DFT results

- HfTiCAs in P-3m1: r2SCAN average imaginary part of the interband relative permittivity (800–2500 nm) 14
- Rh7La3P2 in #65: r2SCAN L* 79, CIELAB red-green coordinate a* 1, CIE b* 3, C* value in CIELAB color space 3
- Ti2NbTe6 in C2/m: r2SCAN+rVV10 second-order elastic constant C46 10.7 GPa
- Cd2Sr2NaSb3 in #62: r2SCAN+rVV10 V_zz(Na) 0.67 ×10²¹ V/m², EFG asymmetry parameter η at the Na site 0.16, Na NQCC (absolute value) 1.68 MHz, highest nuclear quadrupole resonance frequency of sodium 0.846 MHz
- ScTl2NaCl6 in #14: r2SCAN+rVV10 E_f -1.96 eV per atom
- KNaTeO3·3H2O in #159: r2SCAN K_0 29 GPa
- SnPuKF6 in #143: r2SCAN+U per-atom electron population of the occupied Sn(5s) states 1.7, VBM-referenced center of mass of the occupied Sn 5s partial DOS -4.78 eV, per-atom electron population of the occupied Sn(5p) states 0.8, VBM-referenced center of mass of the occupied Sn 5p partial DOS -5.75 eV, per-atom electron population of the occupied F(2p) states 5.6, VBM-referenced center of mass of the occupied F 2p partial DOS -5.45 eV
- AgKIBr6 in #1: r2SCAN+rVV10 hole effective mass along [1−10] 0.24 m0, hole effective mass along a direction 27° from [110] 19 m0, effective mass of holes at 12° to the c-axis 21 m0
- MnAgK2Cl5 in #36: r2SCAN+U+rVV10 average net Bader charge per K atom 0.86 e, average net Bader charge per Ag atom 0.56 e, average net Bader charge per Mn atom 1.42 e, average net Bader charge per Cl atom -0.74 e
- Pt7Ca2BaB2 in #166: r2SCAN average net Bader charge per Ba atom 1.26 e, average net Bader charge per Ca atom 1.43 e, average net Bader charge per Pt atom -0.67 e, average net Bader charge per B atom 0.28 e
- Sc3TiNi4 in P4/mmm: r2SCAN Sc 3d partial density of states at the Fermi level per eV per Sc atom 0.53, Ti 3d partial density of states at the Fermi level per eV per Ti atom 0.77, Ni 3d partial density of states at the Fermi level per eV per Ni atom 0.41
- C11H18F3NO3 in #11: r2SCAN+rVV10 shifted to the HSE06 gap static refractive index n(0) 1.53, high-frequency dielectric constant 2.34, index of refraction at 589 nm 1.54, long-wavelength refractive-index anisotropy 0.071, birefringence at 589 nm 0.076, reciprocal dispersive power 69
- Sn2Ir2Ba in #139: r2SCAN imaginary part of the interband dielectric function at 0.5 eV 49, imaginary part of the interband dielectric function at 0.75 eV 24, imaginary part of the interband dielectric function at 1 eV 20, imaginary part of the interband dielectric function at 1.25 eV 16, imaginary part of the interband dielectric function at 1.5 eV 12, imaginary part of the interband dielectric function at 2 eV 16
- Sc6C2NS3 in #12: r2SCAN bare Drude plasma energy 3.48 eV, minimum Drude plasma frequency over polarization directions 3.16 eV, lowest plasmon energy ħω_pl 1.16 eV, transparency window width above the plasmon energy 0.59 eV, solar absorptivity of the opaque material 65 %, daylight transmittance of a 10 nm film 46 %
- ZnCsCl3 in #12: r2SCAN+rVV10 effective electron mass at 20° to the ab-plane normal 0.51 m0, electron effective mass perpendicular to that direction 0.43 m0
- PaCs2Cl6 in #225: HSE06 computed bandgap 3.41 eV